{"compound": "InGaSe3", "space_group": "Cc, #9", "system": "(010) face, 11.9 Å slab", "method": "HSE06", "theoretical smallest direct gap [eV]": 2.099}
{"compound": "Hf2Au3", "space_group": "I4/mmm, #139", "system": "(110) face, 9.8 Å slab", "method": "PBEsol", "density of states within about 0.2 eV of the Fermi level [states/eV per atom]": 0.621}
{"compound": "ZrPtPdIn", "space_group": "F-43m, #216", "method": "PBEsol", "elastic constant C44 [GPa]": 65.61, "Poisson's ratio (Hill average)": 0.411}
{"compound": "MgSc3In", "space_group": "Cmcm, #63", "system": "(110) face, 9.1 Å slab", "method": "PBEsol", "density of states within about 0.2 eV of the Fermi level [states/eV per atom]": 1.504}